DFT-PBEsol predicts that Pt2AuAg (P2/m) (strained +1.8% in shear between [010] and [001]) has a mean distance to the closest neighbouring atom of 2.782 Å, a shortest Au nearest-neighbour distance of 2.782 Å and a longest Au bond length in the first coordination shell of 2.863 Å. GFN1-xTB (tight binding) gives SnSi3 (P3m1) (-0.8% (0001) biaxial strain) a volume per atom of 23.8 Å³ per atom. DFT (r2SCAN) predicts that Ca2In3As3 (P4mm) ([110] axis strained by +1%, remaining dimensions unchanged) has a DOS within ~0.2 eV of EF of 0.262 states/eV per atom. Experimentally, unstrained GaN (wurtzite, P63mc) has a hole mass of 0.8 m_e. AM05 gives wurtzite gallium nitride (P63mc) (-1% (0001) biaxial strain) a mh* (harmonic average over directions) of 0.426 m_0, a strain energy per atom of 2.895 meV/atom and a half-trace of the in-plane stress tensor (compression negative) of -4.105 GPa. DFT-PBEsol gives nickel selenide (NiSe) (F-43m) a DOS within ~0.2 eV of EF of 0.970 states/eV per atom, an average vF of 5.465 10⁵ m/s, a polycrystalline shear modulus in the Voigt-Reuss-Hill approximation of 11.23 GPa, an E_Hill of 32.52 GPa, a C11 of 113.6 GPa and a C12 of 98.69 GPa. PBEsol+D3(BJ) predicts that In2CTe (R3m) (+1% (0001) biaxial strain) has a calculated bandgap energy of 0.00 eV. DFT-PBE gives GeC2O6 (C222) an electron effective mass of 0.72 m_0. PBE+U gives AgMnTaO4 (P4322) a highest spin magnetic moment among all atomic sites of 4.620 Bohr magnetons. PBE+D3(BJ) predicts that bismuth monoiodide (BiI) (F-43m) has a density of states at the Fermi level of 1.218 states/eV per atom, an average vF of 3.505 10⁵ m/s and an energy relative to the C2/m (form 1) phase of 928.9 meV/atom. r2SCAN+rVV10 predicts that HfZr3Se8 (P-4m2) has a calculated minimum direct band gap of 0.677 eV. Experimentally, NiP2 (C2/c) has a formation enthalpy of -40 kcal/mol, or -0.578 eV/atom (298 K). revPBE gives nickel diphosphide (NiP2) (Pnnm) a ΔHf of -0.34 eV atom⁻¹. MACE-MPA-0 (machine-learned potential) predicts that HgCd2ZnO4 (P3m1) has a C44 of 12.79 GPa. HSE06@PBE gives Hf3ZrO8 (P-42m) a calculated minimum direct band gap of 6.460 eV. hybrid DFT (HSE06) gives ZrTi2GeO8 (P2) ([010] axis strained by +3%, remaining dimensions unchanged) a calculated bandgap energy of 4.15 eV. DFT-PBEsol gives HfVO4 (P21/c) a ΔHf of -2.87 eV atom⁻¹. vdW-DF-cx predicts that In2TlAlSb4 (P-4m2) has a volume per atom of 34.6 Å³ per atom.